DFT results

compound, symmetry, case, measured, method, result
Cu1 Gd1 O3, #167, -, -, r2SCAN+U, density ρ 8.21 g cm⁻³; decomposition energy ΔEd (compound minus competing phases) 85 meV per atom
Ge2 Sc2 Te5, #8, -, -, r2SCAN+rVV10, density ρ 5.64 g cm⁻³; decomposition energy ΔEd (compound minus competing phases) 19 meV per atom; crystal binding energy relative to isolated atoms 4.04 eV/atom
Al4 Fe3 Si1, #15, spin polarization neglected, -, r2SCAN meta-GGA, density ρ 5.11 g cm⁻³; crystal binding energy relative to isolated atoms 4.05 eV/atom; total density of states (TDOS) at EF 0.755 per eV per atom
C1 Cu1 Nb1 O5, #12, spin polarization neglected, -, r2SCAN+rVV10, density ρ 3.65 g cm⁻³; crystal binding energy relative to isolated atoms 5.92 eV/atom
dititanium monoxide (Ti2O), #136, -, "Ti2O (hexagonal, P-3m1): density 5 g/cm³ (X-ray density)", r2SCAN meta-GGA, density ρ 5.06 g cm⁻³; decomposition energy ΔEd (compound minus competing phases) 59 meV per atom; crystal binding energy relative to isolated atoms 6.00 eV/atom; total density of states (TDOS) at EF 0.57 per eV per atom
Ba1 K5 Nb6 O18, #164, -, -, r2SCAN meta-GGA, density ρ 5.03 g cm⁻³; decomposition energy ΔEd (compound minus competing phases) 0 meV per atom; crystal binding energy relative to isolated atoms 6.05 eV/atom; total density of states (TDOS) at EF 0.15 per eV per atom
Cu4 O4 S1 Te1, #14, -, -, r2SCAN+rVV10, density ρ 5.95 g cm⁻³; decomposition energy ΔEd (compound minus competing phases) 21 meV per atom; crystal binding energy relative to isolated atoms 4.11 eV/atom; total density of states (TDOS) at EF 0.21 per eV per atom
Co1 Fe4 Nb4 Sb4, #215, -, -, r2SCAN+rVV10, density ρ 8.88 g cm⁻³; decomposition energy ΔEd (compound minus competing phases) 148 meV per atom; crystal binding energy relative to isolated atoms 4.97 eV/atom; total density of states (TDOS) at EF 0.28 per eV per atom
K2 Mn1 Te2, #72, -, -, r2SCAN+rVV10, density ρ 3.64 g cm⁻³; decomposition energy ΔEd (compound minus competing phases) -37 meV per atom; crystal binding energy relative to isolated atoms 3.14 eV/atom
Ru4B, P63/mmc, -, -, r2SCAN meta-GGA, density ρ 11.19 g cm⁻³; decomposition energy ΔEd (compound minus competing phases) 236 meV per atom; crystal binding energy relative to isolated atoms 6.18 eV/atom; total density of states (TDOS) at EF 0.72 per eV per atom
HfFeZn2, R3m, -, -, r2SCAN meta-GGA, density ρ 10.03 g cm⁻³; decomposition energy ΔEd (compound minus competing phases) 48 meV per atom; crystal binding energy relative to isolated atoms 3.67 eV/atom; total density of states (TDOS) at EF 0.42 per eV per atom
Sr3C3I2, Cmcm, -, -, r2SCAN+rVV10, density ρ 4.49 g cm⁻³; decomposition energy ΔEd (compound minus competing phases) 48 meV per atom; crystal binding energy relative to isolated atoms 4.81 eV/atom